Calculated properties

* BaSnO3 in R-3, (11-20) surface, 8.5 Å film: HSE12 ionization potential 6.72 eV [measured: BaSnO3 (Pm-3m): ionisation energy = 7.01 eV]
* tetragonal U₂O₂Te in I4/mmm, no. 139: DFT-PBEsol magnetization M 1.19 μB/atom